First-principles data

a single N adatom on Ta(100)
functional: PBEsol
remark: not checked against measurements
E_ads (vs. isolated atom, negative = bound): -8.883 eV

a single Pd adatom on two layers of pseudomorphic Pd on W(110)
functional: r2SCAN+rVV10
remark: this method missed its lab check on metal adatoms; the added element's arrangement is assumed
E_ads (vs. isolated atom, negative = bound): -3.484 eV

one Mg adatom on a bare (010)-oriented NiSi surface (Pnma cell with its shortest axis along b)
functional: RPBE
remark: the same calculation in r2SCAN+rVV10 missed its lab check on metal adatoms; probably depends on the cell's size; the thin slab distorts; the surface is metastable, as it has a lower form
E_ads (vs. isolated atom, negative = bound): -2.000 eV

single chromium adatom on 4H-SiC(0001) bearing one H on each top Si atom
functional: r2SCAN+rVV10
remark: this method missed its lab check on metal adatoms
E_ads (vs. isolated atom, negative = bound): -0.383 eV

single Sn atom adsorbed on monolayer MoSe₂
functional: rev-vdW-DF2
remark: the same calculation in r2SCAN+rVV10 missed its lab check on metal adatoms
E_ads (vs. isolated atom, negative = bound): -1.116 eV

a single O adatom on Ir(110)
functional: RPBE
remark: not checked against measurements
E_ads (vs. isolated atom, negative = bound): -5.065 eV

a single Ge adatom on θ-TaN(0001), with a full layer of NH in the places of the next N
functional: rev-vdW-DF2
remark: not checked against measurements; an idealized termination
E_ads (vs. isolated atom, negative = bound): -3.256 eV

a single V adatom on Ti(0001)
functional: PBEsol
remark: the same calculation in r2SCAN+rVV10 missed its lab check on metal adatoms; the program warned about an electronic state
E_ads (vs. isolated atom, negative = bound): -4.730 eV